First-principles data

formula & symmetry & method & result \\
\hline
Fe6AlSi & Cmmm & DFT (r2SCAN) & average Fe Bader charge -0.18 e; average Al Bader charge 1.45 e; average Si Bader charge -0.37 e \\
Zr2Ni2Sn & Cmmm & DFT (r2SCAN) & real part of the dielectric function at 633 nm 8.5; imaginary part of the relative permittivity at 633 nm 20 \\
Ca-Ti-Pt compound CaTiPt & P4/nmm, No. 129 & DFT (r2SCAN) & average Ca Bader charge 1.36 e; average Ti Bader charge 1.34 e; average Pt Bader charge -2.70 e \\
copper gallium fluoride (Cu$_{2}$GaF$_{6}$) & Pnnm, No. 58 & hybrid DFT (HSE06) & maximum absolute site-projected moment within Cu spheres 0.44 μ_B \\